DFT results

Rh self-diffusion along the coincidence interface of Rh(111) with bcc Ta(110), 6:5 coincidence cell, rotation angle 19.5°, Ta strained by -0.4% and -2.4%
functional: DFT-PBEsol
remark: the same calculation in r2SCAN missed its lab check; an idealized interface; metastable, as the host can rebuild around the defect; the defect probably lies lower away from the interface
formation energy of the Rh self-interstitial atom (SIA): 4.02 eV